Simulation summary

LiLaO2 [R-3m] was studied in WC, where its mean electron effective mass equals 1.58 electron masses.